Computed values

Ag3Al2GaSe6 in P31m
functional: DFT-PBEsol
volume: 21 Å³ per atom

InGa2PSb2 in P3m1, at 2 GPa
functional: rMS-RPBEl
volume: 27 Å³ per atom

NaIBr6 in R-3
functional: vdW-DF-C09
volume: 30 Å³ per atom

NaPt2Se3 in R-3m
functional: PET-OMAD-S+D3(BJ) (machine-learned potential)
remark: doubtful: it relaxed to a cell whose proportions differ from the given one's by over 8%
volume: 21 Å³ per atom